S/Au(100) with 11.9 S atoms nm⁻² adsorbed on the originally clean surface (simulation cell with a 1.34 nm² cross-section parallel to the surface) was studied in RPBE//r2SCAN+rVV10 (remark: a rebuilt layer, which a real surface needn't reach; r2SCAN+rVV10 missed its lab check on level shifts), where its WF equals 5.67 eV and its ΔΦ relative to the unmodified surface equals 0.82 eV. Within rev-vdW-DF2//r2SCAN+rVV10, pristine CoSi2(111) slab with Si-Co-Si trilayer termination after O adsorption at 3.6 per nm² (simulation cell with a 1.10 nm² cross-section parallel to the surface) (remark: a rebuilt layer, which a real surface needn't reach) is found to have a WF of 5.43 eV and a ΔΦ relative to the unmodified surface of 0.13 eV.